Calculated properties

r2SCAN+rVV10 run on trigonal Te, chromium interstitial (Cr_{i}) finished: distance from the Cr atom to its nearest neighbour, Te (charge +2) = 2.71 Å, distance from the Cr atom to its nearest neighbour, Te (charge +1) = 2.78 Å, distance from the Cr atom to its nearest neighbour, Te (charge 0) = 2.64 Å
HSE06 run on rhombohedral Bi2Te3, chromium interstitial (Cr_{i}) finished: distance from the Cr atom to its nearest neighbour, Te (charge +2) = 2.84 Å, distance from the Cr atom to its nearest neighbour, Te (charge +1) = 2.90 Å